Relaxed structures from a DFT study of SiH3OC(CF3)(CHC(CF3)(O)) adsorbed on Rh(100)

They can include metastable forms and reference structures, such as a clean host or a free molecule. Learned potentials proposed many of the starting structures, and made any amorphous part.

A slab (C5F6H4O2Rh125Si), relaxed in rev-vdW-DF2 with the first 75 atoms held:
143
Lattice="13.4753 0 0 0 13.4753 0 0 0 30" pbc="T T F"
Rh 0 0 6
Rh 2.695 0 6
Rh 5.39 0 6
Rh 8.085 0 6
Rh 10.78 0 6
Rh 0 2.695 6
Rh 2.695 2.695 6
Rh 5.39 2.695 6
Rh 8.085 2.695 6
Rh 10.78 2.695 6
Rh 0 5.39 6
Rh 2.695 5.39 6
Rh 5.39 5.39 6
Rh 8.085 5.39 6
Rh 10.78 5.39 6
Rh 0 8.085 6
Rh 2.695 8.085 6
Rh 5.39 8.085 6
Rh 8.085 8.085 6
Rh 10.78 8.085 6
Rh 0 10.78 6
Rh 2.695 10.78 6
Rh 5.39 10.78 6
Rh 8.085 10.78 6
Rh 10.78 10.78 6
Rh 1.348 1.348 7.906
Rh 4.043 1.348 7.906
Rh 6.738 1.348 7.906
Rh 9.433 1.348 7.906
Rh 12.128 1.348 7.906
Rh 1.348 4.043 7.906
Rh 4.043 4.043 7.906
Rh 6.738 4.043 7.906
Rh 9.433 4.043 7.906
Rh 12.128 4.043 7.906
Rh 1.348 6.738 7.906
Rh 4.043 6.738 7.906
Rh 6.738 6.738 7.906
Rh 9.433 6.738 7.906
Rh 12.128 6.738 7.906
Rh 1.348 9.433 7.906
Rh 4.043 9.433 7.906
Rh 6.738 9.433 7.906
Rh 9.433 9.433 7.906
Rh 12.128 9.433 7.906
Rh 1.348 12.128 7.906
Rh 4.043 12.128 7.906
Rh 6.738 12.128 7.906
Rh 9.433 12.128 7.906
Rh 12.128 12.128 7.906
Rh 0 0 9.811
Rh 2.695 0 9.811
Rh 5.39 0 9.811
Rh 8.085 0 9.811
Rh 10.78 0 9.811
Rh 0 2.695 9.811
Rh 2.695 2.695 9.811
Rh 5.39 2.695 9.811
Rh 8.085 2.695 9.811
Rh 10.78 2.695 9.811
Rh 0 5.39 9.811
Rh 2.695 5.39 9.811
Rh 5.39 5.39 9.811
Rh 8.085 5.39 9.811
Rh 10.78 5.39 9.811
Rh 0 8.085 9.811
Rh 2.695 8.085 9.811
Rh 5.39 8.085 9.811
Rh 8.085 8.085 9.811
Rh 10.78 8.085 9.811
Rh 0 10.78 9.811
Rh 2.695 10.78 9.811
Rh 5.39 10.78 9.811
Rh 8.085 10.78 9.811
Rh 10.78 10.78 9.811
Rh 1.35 1.329 11.734
Rh 4.039 1.344 11.743
Rh 6.74 1.35 11.726
Rh 9.431 1.34 11.73
Rh 12.122 1.333 11.743
Rh 6.737 4.043 11.729
Rh 9.431 4.044 11.736
Rh 12.119 4.049 11.723
Rh 1.376 4.056 11.727
Rh 1.349 6.743 11.727
Rh 4.046 6.739 11.726
Rh 6.74 6.737 11.727
Rh 9.435 6.736 11.732
Rh 12.125 6.739 11.732
Rh 1.344 9.44 11.722
Rh 4.044 9.433 11.723
Rh 6.737 9.432 11.727
Rh 9.429 9.43 11.721
Rh 12.129 9.432 11.723
Rh 1.343 12.133 11.748
Rh 4.033 12.137 11.738
Rh 6.734 12.13 11.726
Rh 9.435 12.125 11.727
Rh 12.134 12.138 11.747
Rh 4.033 4.03 11.754
Rh 0.001 2.723 13.493
Rh 2.703 10.766 13.547
Rh 10.768 10.764 13.545
Rh 2.702 2.705 13.629
Rh 5.413 2.706 13.555
Rh 8.083 2.692 13.576
Rh 0.001 5.402 13.582
Rh 2.708 5.417 13.581
Rh 5.396 5.397 13.555
Rh 8.079 5.399 13.557
Rh 10.782 5.401 13.557
Rh 2.699 8.102 13.554
Rh 5.391 8.085 13.554
Rh 8.087 8.087 13.555
Rh 10.78 8.09 13.556
Rh 13.471 8.096 13.553
Rh 0.001 10.759 13.55
Rh 5.389 10.779 13.553
Rh 8.082 10.78 13.554
Rh 5.406 13.47 13.553
Rh 8.073 13.463 13.555
Rh 10.752 13.461 13.558
Rh 2.708 0.013 13.654
Rh 10.788 2.689 13.682
Rh 13.415 13.46 13.729
H 1.346 5.457 14.711
H 9.437 2.683 14.763
O 2.257 2.158 15.531
Si 12.277 2.763 15.471
C 2.388 0.836 15.625
C 1.239 13.397 15.612
C 13.305 0.237 15.82
H 1.5 12.373 15.894
F 4.671 1.069 16.35
O 12.902 1.459 16.331
F 12.882 11.373 16.287
F 11.193 12.763 16.439
C 3.501 0.44 16.615
H 12.15 3.744 16.588
F 3.746 12.58 16.627
C 12.533 12.649 16.616
F 3.135 0.792 17.871
F 12.774 12.784 17.939

A slab (C5F6H4O2Rh125Si), relaxed in rev-vdW-DF2 with the first 75 atoms held:
143
Lattice="13.4753 0 0 0 13.4753 0 0 0 30" pbc="T T F"
Rh 0 0 6
Rh 2.695 0 6
Rh 5.39 0 6
Rh 8.085 0 6
Rh 10.78 0 6
Rh 0 2.695 6
Rh 2.695 2.695 6
Rh 5.39 2.695 6
Rh 8.085 2.695 6
Rh 10.78 2.695 6
Rh 0 5.39 6
Rh 2.695 5.39 6
Rh 5.39 5.39 6
Rh 8.085 5.39 6
Rh 10.78 5.39 6
Rh 0 8.085 6
Rh 2.695 8.085 6
Rh 5.39 8.085 6
Rh 8.085 8.085 6
Rh 10.78 8.085 6
Rh 0 10.78 6
Rh 2.695 10.78 6
Rh 5.39 10.78 6
Rh 8.085 10.78 6
Rh 10.78 10.78 6
Rh 1.348 1.348 7.906
Rh 4.043 1.348 7.906
Rh 6.738 1.348 7.906
Rh 9.433 1.348 7.906
Rh 12.128 1.348 7.906
Rh 1.348 4.043 7.906
Rh 4.043 4.043 7.906
Rh 6.738 4.043 7.906
Rh 9.433 4.043 7.906
Rh 12.128 4.043 7.906
Rh 1.348 6.738 7.906
Rh 4.043 6.738 7.906
Rh 6.738 6.738 7.906
Rh 9.433 6.738 7.906
Rh 12.128 6.738 7.906
Rh 1.348 9.433 7.906
Rh 4.043 9.433 7.906
Rh 6.738 9.433 7.906
Rh 9.433 9.433 7.906
Rh 12.128 9.433 7.906
Rh 1.348 12.128 7.906
Rh 4.043 12.128 7.906
Rh 6.738 12.128 7.906
Rh 9.433 12.128 7.906
Rh 12.128 12.128 7.906
Rh 0 0 9.811
Rh 2.695 0 9.811
Rh 5.39 0 9.811
Rh 8.085 0 9.811
Rh 10.78 0 9.811
Rh 0 2.695 9.811
Rh 2.695 2.695 9.811
Rh 5.39 2.695 9.811
Rh 8.085 2.695 9.811
Rh 10.78 2.695 9.811
Rh 0 5.39 9.811
Rh 2.695 5.39 9.811
Rh 5.39 5.39 9.811
Rh 8.085 5.39 9.811
Rh 10.78 5.39 9.811
Rh 0 8.085 9.811
Rh 2.695 8.085 9.811
Rh 5.39 8.085 9.811
Rh 8.085 8.085 9.811
Rh 10.78 8.085 9.811
Rh 0 10.78 9.811
Rh 2.695 10.78 9.811
Rh 5.39 10.78 9.811
Rh 8.085 10.78 9.811
Rh 10.78 10.78 9.811
Rh 1.357 1.333 11.743
Rh 4.046 1.347 11.739
Rh 6.725 1.333 11.744
Rh 9.429 1.348 11.726
Rh 12.127 1.348 11.724
Rh 1.343 4.042 11.721
Rh 4.042 4.045 11.721
Rh 6.738 4.039 11.726
Rh 9.432 4.043 11.729
Rh 12.124 4.044 11.728
Rh 1.341 6.738 11.72
Rh 4.043 6.737 11.721
Rh 6.739 6.741 11.726
Rh 9.433 6.736 11.729
Rh 12.125 6.737 11.729
Rh 1.356 9.447 11.734
Rh 4.048 9.432 11.733
Rh 6.731 9.441 11.738
Rh 9.432 9.431 11.725
Rh 12.127 9.431 11.725
Rh 4.045 12.13 11.743
Rh 6.734 12.125 11.744
Rh 9.431 12.127 11.723
Rh 12.13 12.128 11.723
Rh 1.368 12.132 11.762
Rh 2.679 2.726 13.543
Rh 5.397 2.723 13.549
Rh 2.684 8.059 13.537
Rh 5.393 8.068 13.55
Rh 2.672 0.034 13.625
Rh 8.102 0.001 13.551
Rh 13.45 0.005 13.558
Rh 8.089 2.695 13.554
Rh 10.779 2.692 13.554
Rh 13.466 2.697 13.554
Rh 0.002 5.39 13.554
Rh 2.694 5.393 13.551
Rh 5.389 5.393 13.552
Rh 8.08 5.39 13.555
Rh 10.779 5.39 13.556
Rh 8.089 8.084 13.552
Rh 10.78 8.088 13.555
Rh 13.471 8.085 13.555
Rh 2.656 10.739 13.602
Rh 8.102 10.777 13.551
Rh 10.778 10.782 13.555
Rh 13.455 10.776 13.556
Rh 10.779 13.473 13.556
Rh 5.405 0.034 13.69
Rh 5.397 10.755 13.665
O 3.229 0.032 15.578
C 4.756 10.906 15.627
C 5.33 12.25 15.631
C 4.567 0.017 15.651
O 3.35 10.769 15.694
H 6.34 12.31 16.042
F 4.641 2.335 16.288
H 1.102 11.884 16.268
F 5.03 8.638 16.364
C 5.099 1.096 16.605
F 6.452 1.153 16.638
C 5.398 9.921 16.605
F 6.746 9.984 16.593
Si 2.26 11.245 16.944
H 1.844 9.961 17.57
F 4.679 0.839 17.87
F 4.996 10.195 17.883
H 2.964 12.11 17.92

A slab (C5F6H4O2Rh125Si), relaxed in rev-vdW-DF2 with the first 75 atoms held:
143
Lattice="13.4753 0 0 0 13.4753 0 0 0 30" pbc="T T F"
Rh 0 0 6
Rh 2.695 0 6
Rh 5.39 0 6
Rh 8.085 0 6
Rh 10.78 0 6
Rh 0 2.695 6
Rh 2.695 2.695 6
Rh 5.39 2.695 6
Rh 8.085 2.695 6
Rh 10.78 2.695 6
Rh 0 5.39 6
Rh 2.695 5.39 6
Rh 5.39 5.39 6
Rh 8.085 5.39 6
Rh 10.78 5.39 6
Rh 0 8.085 6
Rh 2.695 8.085 6
Rh 5.39 8.085 6
Rh 8.085 8.085 6
Rh 10.78 8.085 6
Rh 0 10.78 6
Rh 2.695 10.78 6
Rh 5.39 10.78 6
Rh 8.085 10.78 6
Rh 10.78 10.78 6
Rh 1.348 1.348 7.906
Rh 4.043 1.348 7.906
Rh 6.738 1.348 7.906
Rh 9.433 1.348 7.906
Rh 12.128 1.348 7.906
Rh 1.348 4.043 7.906
Rh 4.043 4.043 7.906
Rh 6.738 4.043 7.906
Rh 9.433 4.043 7.906
Rh 12.128 4.043 7.906
Rh 1.348 6.738 7.906
Rh 4.043 6.738 7.906
Rh 6.738 6.738 7.906
Rh 9.433 6.738 7.906
Rh 12.128 6.738 7.906
Rh 1.348 9.433 7.906
Rh 4.043 9.433 7.906
Rh 6.738 9.433 7.906
Rh 9.433 9.433 7.906
Rh 12.128 9.433 7.906
Rh 1.348 12.128 7.906
Rh 4.043 12.128 7.906
Rh 6.738 12.128 7.906
Rh 9.433 12.128 7.906
Rh 12.128 12.128 7.906
Rh 0 0 9.811
Rh 2.695 0 9.811
Rh 5.39 0 9.811
Rh 8.085 0 9.811
Rh 10.78 0 9.811
Rh 0 2.695 9.811
Rh 2.695 2.695 9.811
Rh 5.39 2.695 9.811
Rh 8.085 2.695 9.811
Rh 10.78 2.695 9.811
Rh 0 5.39 9.811
Rh 2.695 5.39 9.811
Rh 5.39 5.39 9.811
Rh 8.085 5.39 9.811
Rh 10.78 5.39 9.811
Rh 0 8.085 9.811
Rh 2.695 8.085 9.811
Rh 5.39 8.085 9.811
Rh 8.085 8.085 9.811
Rh 10.78 8.085 9.811
Rh 0 10.78 9.811
Rh 2.695 10.78 9.811
Rh 5.39 10.78 9.811
Rh 8.085 10.78 9.811
Rh 10.78 10.78 9.811
Rh 4.036 1.341 11.745
Rh 6.731 1.341 11.742
Rh 9.433 1.348 11.723
Rh 12.125 1.337 11.727
Rh 1.343 4.046 11.735
Rh 9.434 4.043 11.726
Rh 12.127 4.04 11.738
Rh 4.074 4.057 11.724
Rh 1.339 6.74 11.723
Rh 4.049 6.744 11.718
Rh 6.741 6.734 11.725
Rh 9.436 6.737 11.727
Rh 12.129 6.734 11.73
Rh 1.346 9.433 11.719
Rh 4.041 9.437 11.72
Rh 6.741 9.434 11.722
Rh 9.432 9.431 11.727
Rh 12.124 9.429 11.721
Rh 1.353 12.136 11.743
Rh 4.038 12.131 11.748
Rh 6.727 12.136 11.738
Rh 9.429 12.129 11.725
Rh 12.129 12.124 11.725
Rh 1.347 1.336 11.753
Rh 6.73 4.026 11.751
Rh 2.695 8.09 13.547
Rh 2.695 10.749 13.547
Rh 5.4 10.761 13.543
Rh 13.462 10.762 13.543
Rh 2.706 2.735 13.571
Rh 5.411 2.708 13.637
Rh 8.107 2.703 13.552
Rh 10.771 2.691 13.574
Rh 0 5.403 13.555
Rh 2.71 5.438 13.564
Rh 5.408 5.418 13.556
Rh 8.092 5.394 13.555
Rh 10.775 5.398 13.556
Rh 0.002 8.09 13.554
Rh 5.389 8.092 13.553
Rh 8.084 8.085 13.553
Rh 10.782 8.086 13.555
Rh 8.086 10.778 13.553
Rh 10.777 10.78 13.553
Rh 8.103 13.469 13.551
Rh 10.768 13.463 13.555
Rh 13.449 13.454 13.555
Rh 5.407 0.006 13.658
Rh 13.467 2.67 13.682
Rh 2.639 13.441 13.719
H 3.024 4.074 14.656
H 12.117 2.698 14.762
O 4.966 2.133 15.543
Si 1.421 2.583 15.503
C 5.115 0.816 15.637
C 3.993 13.347 15.605
C 2.566 0.117 15.809
H 4.288 12.327 15.872
F 2.258 11.226 16.244
F 7.399 1.08 16.346
O 2.103 1.307 16.35
F 0.51 12.534 16.442
C 6.241 0.431 16.616
H 1.239 3.537 16.634
C 1.854 12.482 16.598
F 6.509 12.575 16.621
F 5.877 0.771 17.876
F 2.109 12.606 17.918

A slab (C5F6H4O2Rh125Si), relaxed in rev-vdW-DF2 with the first 75 atoms held:
143
Lattice="13.4753 0 0 0 13.4753 0 0 0 30" pbc="T T F"
Rh 0 0 6
Rh 2.695 0 6
Rh 5.39 0 6
Rh 8.085 0 6
Rh 10.78 0 6
Rh 0 2.695 6
Rh 2.695 2.695 6
Rh 5.39 2.695 6
Rh 8.085 2.695 6
Rh 10.78 2.695 6
Rh 0 5.39 6
Rh 2.695 5.39 6
Rh 5.39 5.39 6
Rh 8.085 5.39 6
Rh 10.78 5.39 6
Rh 0 8.085 6
Rh 2.695 8.085 6
Rh 5.39 8.085 6
Rh 8.085 8.085 6
Rh 10.78 8.085 6
Rh 0 10.78 6
Rh 2.695 10.78 6
Rh 5.39 10.78 6
Rh 8.085 10.78 6
Rh 10.78 10.78 6
Rh 1.348 1.348 7.906
Rh 4.043 1.348 7.906
Rh 6.738 1.348 7.906
Rh 9.433 1.348 7.906
Rh 12.128 1.348 7.906
Rh 1.348 4.043 7.906
Rh 4.043 4.043 7.906
Rh 6.738 4.043 7.906
Rh 9.433 4.043 7.906
Rh 12.128 4.043 7.906
Rh 1.348 6.738 7.906
Rh 4.043 6.738 7.906
Rh 6.738 6.738 7.906
Rh 9.433 6.738 7.906
Rh 12.128 6.738 7.906
Rh 1.348 9.433 7.906
Rh 4.043 9.433 7.906
Rh 6.738 9.433 7.906
Rh 9.433 9.433 7.906
Rh 12.128 9.433 7.906
Rh 1.348 12.128 7.906
Rh 4.043 12.128 7.906
Rh 6.738 12.128 7.906
Rh 9.433 12.128 7.906
Rh 12.128 12.128 7.906
Rh 0 0 9.811
Rh 2.695 0 9.811
Rh 5.39 0 9.811
Rh 8.085 0 9.811
Rh 10.78 0 9.811
Rh 0 2.695 9.811
Rh 2.695 2.695 9.811
Rh 5.39 2.695 9.811
Rh 8.085 2.695 9.811
Rh 10.78 2.695 9.811
Rh 0 5.39 9.811
Rh 2.695 5.39 9.811
Rh 5.39 5.39 9.811
Rh 8.085 5.39 9.811
Rh 10.78 5.39 9.811
Rh 0 8.085 9.811
Rh 2.695 8.085 9.811
Rh 5.39 8.085 9.811
Rh 8.085 8.085 9.811
Rh 10.78 8.085 9.811
Rh 0 10.78 9.811
Rh 2.695 10.78 9.811
Rh 5.39 10.78 9.811
Rh 8.085 10.78 9.811
Rh 10.78 10.78 9.811
Rh 1.362 1.341 11.743
Rh 6.739 1.348 11.723
Rh 9.431 1.344 11.732
Rh 12.122 1.339 11.722
Rh 4.033 1.353 11.746
Rh 1.366 4.045 11.734
Rh 4.038 4.038 11.749
Rh 6.73 4.039 11.722
Rh 9.427 4.044 11.726
Rh 12.115 4.071 11.727
Rh 1.351 6.734 11.743
Rh 4.033 6.728 11.738
Rh 6.737 6.739 11.723
Rh 9.432 6.741 11.726
Rh 1.345 9.435 11.726
Rh 4.041 9.429 11.726
Rh 6.738 9.432 11.727
Rh 9.433 9.435 11.727
Rh 12.127 9.432 11.729
Rh 1.355 12.126 11.73
Rh 4.045 12.13 11.727
Rh 6.74 12.124 11.721
Rh 9.434 12.13 11.732
Rh 12.127 12.126 11.736
Rh 12.141 6.727 11.755
Rh 13.447 2.696 13.493
Rh 5.405 5.398 13.547
Rh 5.407 13.463 13.545
Rh 8.081 -0.001 13.556
Rh 10.769 0.002 13.556
Rh 5.412 2.696 13.55
Rh 8.075 2.691 13.553
Rh 10.769 2.696 13.582
Rh 8.068 5.394 13.553
Rh 10.753 5.403 13.581
Rh 13.466 5.396 13.63
Rh 2.7 8.101 13.553
Rh 5.392 8.084 13.553
Rh 8.085 8.086 13.554
Rh 10.774 8.091 13.555
Rh 13.465 8.108 13.555
Rh 0.002 10.778 13.577
Rh 2.707 10.768 13.556
Rh 5.39 10.777 13.554
Rh 8.083 10.782 13.555
Rh 10.771 10.774 13.557
Rh 2.71 13.447 13.558
Rh 0.006 0.008 13.682
Rh 2.71 2.635 13.729
Rh 2.682 5.404 13.655
H 10.71 4.04 14.711
H 0.002 12.133 14.762
Si 13.413 1.497 15.471
O 0.537 4.952 15.531
C 2.773 3.935 15.613
C 1.859 5.084 15.626
C 2.462 2.525 15.821
H 3.797 4.198 15.895
O 1.243 2.117 16.331
F 4.804 2.111 16.284
F 3.42 0.417 16.441
F 1.624 7.366 16.352
H 12.432 1.368 16.588
C 3.529 1.757 16.616
C 2.254 6.196 16.617
F 3.589 6.442 16.629
F 3.396 1.999 17.938
F 1.903 5.829 17.872
